## NbBi2O6 (Pbca)
DFT-LDA results
density of states within about 0.4 eV of the Fermi level: 0.447 states/eV per atom

## Bi-I
DFT (PBEsol) results
remark: doubtful
density of states within about 0.4 eV of the Fermi level: 0.162 states/eV per atom

## Sr2Cu3O4Br2 (I4/mmm)
r2SCAN meta-GGA results
density of states within about 0.4 eV of the Fermi level: 0.178 states/eV per atom
spin polarisation near the Fermi level: 14.90 %
largest spin moment on one atom: 0.624 μB

## Ba3ZrRu2O9 (P63/mmc), -1.2% (0001) biaxial strain
DFT (PBEsol) results
density of states within about 0.4 eV of the Fermi level: 0.439 states/eV per atom
energy relative to the unstrained cell: 3.427 meV/atom
mean in-plane stress, positive in tension: -3.293 GPa

## Mo3ReS8 (Imm2), -1% (010) biaxial strain
r²SCAN+D3(BJ) results
density of states within about 0.4 eV of the Fermi level: 0.237 states/eV per atom
energy relative to the unstrained cell: 2.679 meV/atom
mean in-plane stress, positive in tension: -2.335 GPa

## LiMn4O8 (R-3m), +2% uniaxial strain parallel to [0001]
DFT-LDA results
remark: doubtful
density of states within about 0.4 eV of the Fermi level: 0.320 states/eV per atom
spin polarisation near the Fermi level: -97.70 %

## LaAl2P (P6222)
DFT (PBE) results
density of states within about 0.4 eV of the Fermi level: 0.597 states/eV per atom

## Ni3O4 (Fd-3m)
AM05 results
density of states within about 0.4 eV of the Fermi level: 0.641 states/eV per atom

## VSn3S4Se4 (P-3m1)
PBE+D3(BJ) results
density of states within about 0.4 eV of the Fermi level: 0.253 states/eV per atom
spin polarisation near the Fermi level: 67.27 %
largest spin moment on one atom: 1.286 μB

## Ba3NbTi2O9 (P4/mmm)
revPBE results
remark: doubtful
density of states within about 0.4 eV of the Fermi level: 0.189 states/eV per atom

## Ru2Ir2Cu3Al7 (P4mm), +2.4% (100) biaxial strain
DFT (PBE) results
density of states within about 0.4 eV of the Fermi level: 0.292 states/eV per atom
mean in-plane stress, positive in tension: 6.235 GPa

## ordered Al0.5In0.5BSb2 (P-4m2), +2% (110) biaxial strain
DFT (PBE) results
density of states within about 0.4 eV of the Fermi level: 0.158 states/eV per atom
energy relative to the unstrained cell: 5.779 meV/atom
mean in-plane stress, positive in tension: 1.766 GPa

## CaCdNi5Zn5 (P3m1)
WC results
density of states within about 0.4 eV of the Fermi level: 0.636 states/eV per atom

## Re3MoO12 (P4mm), cell parameters taken from W3MoO12
DFT (PBE) results
density of states within about 0.4 eV of the Fermi level: 0.249 states/eV per atom

## Fe2NiB3 (Cmcm), -4.5% (001) biaxial strain
DFT-LDA results
density of states within about 0.4 eV of the Fermi level: 0.536 states/eV per atom
largest spin moment on one atom: 0.000 μB

## TaW (R-3m)
DFT (PBE) results
density of states within about 0.4 eV of the Fermi level: 0.735 states/eV per atom
energy relative to the Cmmm order: -7.492 meV/atom

## PdAu2In3 (Cmmm), -3% biaxial strain in the (100) plane
DFT (PBE) results
density of states within about 0.4 eV of the Fermi level: 0.373 states/eV per atom

## MnIrSi (Pnma)
DFT (PBEsol) results
density of states within about 0.4 eV of the Fermi level: 0.551 states/eV per atom
spin polarisation near the Fermi level: -17.67 %
largest spin moment on one atom: 3.216 μB
observed: ordered moment = 3.8 μB (for Mn, non-collinear cycloidal magnetic structure, neutron scattering)

## Hf2TiN3 (C2/m), -1% uniaxial strain parallel to [001]
DFT (PBEsol) results
density of states within about 0.4 eV of the Fermi level: 0.337 states/eV per atom
energy relative to the unstrained cell: 1.358 meV/atom
uniaxial stress, positive in tension: -4.095 GPa

## Mn2CoPtNi12 (I4/mmm)
DFT (PBE) results
density of states within about 0.4 eV of the Fermi level: 1.219 states/eV per atom
spin polarisation near the Fermi level: -40.30 %
largest spin moment on one atom: 3.312 μB

## FeCl2 (C2/m), -1.5% (001) biaxial strain
DFT (PBEsol) results
remark: not the ground state; doubtful
density of states within about 0.4 eV of the Fermi level: 1.000 states/eV per atom

## Sc4Mn7Al (P-3m1), -2% uniaxial strain parallel to [11-20]
SCAN results
density of states within about 0.4 eV of the Fermi level: 1.016 states/eV per atom

## Co8Si3Ge (Pm), no spin
DFT (PBEsol) results
density of states within about 0.4 eV of the Fermi level: 1.035 states/eV per atom
energy relative to the ferromagnetic start: 3.83 meV per Co atom

## SnTiNb2S8 (P3m1)
DFT-LDA results
density of states within about 0.4 eV of the Fermi level: 0.365 states/eV per atom